First-principles data

| formula | space group | functional | theoretical E$_g$ [eV] |
|---|---|---|---|
| Mg2Ti7O15 | P21/m | HSE06 | 0.13 |